Computed values

NaZnSb (sodium zinc antimonide) (P63mc, hexagonal) was studied in HSE06 hybrid DFT, where its computed band gap equals 0.69 eV.
NaAgCdSe2 (sodium silver cadmium selenide) (P3m1, trigonal) (gap: HSE06, wavelength: 589, thickness: 500) was studied in an independent-particle absorption spectrum (r2SCAN, shifted to HSE06's gap), where its computed height of the onset of absorption above the band gap equals 0.03 eV, its spread of the onset of absorption between polarisations equals 0.70 eV, its absorption coefficient at 589 nm equals 3.20 per μm, its limiting solar efficiency of a film 500 nm thick equals 21.3 %, its refractive index at 589 nm equals 2.68 and its birefringence at 589 nm equals 0.021.
ThPt2Si2 (thorium platinum silicide) (P4/nmm, tetragonal) was studied in r2SCAN meta-GGA, where its magnetic moment equals 0.00 μB/atom.
K3BiF6 (potassium bismuth fluoride) (Fm-3m, cubic) was studied in r2SCAN meta-GGA, where its computed band gap equals 5.03 eV.
Within r2SCAN meta-GGA, ErPtSi (erbium platinum silicide) (Pnma, orthorhombic) is found to have a spin polarisation of the current, negative for the minority spin of 0.0 %, a lowest plasma frequency of any direction of 3.51 eV, a highest plasma frequency of any direction of 5.17 eV, a resistivity times mean free path of 16.5 10⁻¹⁶ Ω m², a resistivity times mean free path, along the best axis of 10.6 10⁻¹⁶ Ω m² and a resistivity times mean free path, along the worst axis of 23.3 10⁻¹⁶ Ω m².
Hf2TlC (P63/mmc) was studied in GGA-PBEsol, where its ratio of the highest to the lowest resistivity by direction equals 5.90, its phonon-limited resistivity at 300 K along the best direction equals 8.31 μΩ cm, its resistivity at 300 K of a square wire 8 nm wide equals 18.9 μΩ cm, its Drude lifetime of the electrons at 300 K equals 25.6 fs, its plasma energy in PBEsol equals 4.08 eV and its phonon-limited resistivity at 77 K by Ziman's formula equals 1.87 μΩ cm.
Within r2SCAN meta-GGA, Na2Zn(CO3)2 (R-3, rhombohedral) is found to have a magnetic moment of 0.00 μB/atom.
Within r2SCAN+rVV10, Tl2BeSiTe4 (I-42m, tetragonal) is found to have a lowest optical vibration of 19 cm⁻¹, a highest vibration at Γ, with the longitudinal shift of 444 cm⁻¹ and a frequency of Tl in step with its own copies of 44 cm⁻¹.
Within r2SCAN meta-GGA, ordered Mg0.75Zn0.25 (P63/mmc, hexagonal) is found to have a magnetic moment of 0.00 μB/atom.
Within DFT-LDA, La3In intermetallic (P63/mmc, hexagonal) is found to have a magnetic moment of 0.00 μB/atom.
Within HSE06 hybrid DFT, cubic CsPbBr3 (Pm-3m) is found to have a computed band gap of 2.13 eV.
Na4BeAs2 (sodium beryllium arsenide) (R-3m, rhombohedral) (temperature: 300) was studied in r2SCAN+rVV10, where its lattice thermal conductivity in its best direction at 300 K by the Boltzmann equation in r2SCAN equals 2.47 W/(m K), its lattice thermal conductivity in its worst direction at 300 K by the Boltzmann equation in r2SCAN equals 2.10 W/(m K), its ratio of the best direction's lattice thermal conductivity to the worst's at 300 K by the Boltzmann equation in r2SCAN equals 1.18, its mean lattice thermal conductivity with one isotope of each element at 300 K by the Boltzmann equation in r2SCAN equals 2.35 W/(m K), its mean width of the phonons, as a share of their frequency, at 300 K by the Boltzmann equation in r2SCAN equals 3.1 % and its free path beyond which half of the heat is carried at 300 K by the Boltzmann equation in r2SCAN equals 18.3 nm.
Within GGA-PBEsol, antiperovskite La3InN (Pm-3m, cubic) is found to have a rise of the phonon-limited resistivity with temperature at 300 K of 0.36 % per K.
A (112)-oriented surface of TmPt2Si2 (thulium platinum silicide) (I4/mmm, tetragonal) was studied in r2SCAN meta-GGA, where its work function equals 4.50 eV.
Within r2SCAN+rVV10, Rb2HfF6 (rubidium hafnium fluoride) (P-3m1, trigonal) is found to have a density of 5.18 g/cm³, an energy above competing phases of 6 meV/atom and a cohesive energy of 5.26 eV/atom.
Within r2SCAN meta-GGA, YCuSe2 (yttrium copper selenide) (P3m1, trigonal) is found to have a formation energy of -1.42 eV/atom.
KZnP (P63/mmc) was studied in r2SCAN meta-GGA, where its magnetic moment equals 0.00 μB/atom.
Within r2SCAN meta-GGA, KGaO2 (R-3m) is found to have a magnetic moment of 0.00 μB/atom.
half-Heusler YPdSb (F-43m, cubic) was studied in r2SCAN+rVV10, where its formation energy equals -1.24 eV/atom.
LiGeB (F-43m) was studied in r2SCAN meta-GGA, where its formation energy equals -0.08 eV/atom.
Within r2SCAN meta-GGA, Li3LaSb2 (lithium lanthanum antimonide) (P-3m1, trigonal) is found to have a formation energy of -1.03 eV/atom.
CoNi intermetallic (R-3m, rhombohedral) was studied in r2SCAN meta-GGA, where its volume equals 10.6 Å³/atom.
Pt4Si (platinum silicide) (P4/nmm, tetragonal) was studied in r2SCAN meta-GGA, where its bulk modulus equals 242 GPa.
Within DD-r2SCANH with spin-orbit coupling, RbCu2TaSe4 (rubidium copper tantalum selenide) (Ama2, orthorhombic) is found to have an excess of the least direct gap over the band gap by DD-r2SCANH of 0.01 eV.